[PBEsol on HSE06 geometries] ordered Hf0.5Zr0.5O2 (Pc, no. 7), complex formed by a C substitutional on O and an Y substitutional on Zr (C_{O}–Y_{Zr}), polar orthorhombic phase, Hf and Zr in alternate (001) planes, charge +2, spin 1/2, on the O site with 2 Hf and 2 Zr at a mean 2.19 Å, about C1 symmetry, nucleus: Y with 7 O at 2.11 to 2.82 Å, part of the defect, 3.3 Å from the atom with the most spin (remark: the isotropic part lacks core polarization): isotropic part of the ⁸⁹Y hyperfine tensor = 0.35 MHz, A_dip(⁸⁹Y) (A∥ = A_iso + 2A_dip) = -0.07 MHz
[PBEsol on HSE06 geometries] C-type Y2O3, Cl substitutional on O (Cl_{O}), charge -1, spin 1, about C1 symmetry, nucleus: Y with 6 O at 2.27 to 2.33 Å, 3.62 Å from the atom with the most spin (remark: hardly checked against measurements for such a metal; the orbital term is left out, and may be large; the isotropic part lacks core polarization): isotropic part of the ⁸⁹Y hyperfine tensor = -14.3 MHz, A_dip(⁸⁹Y) (A∥ = A_iso + 2A_dip) = -0.71 MHz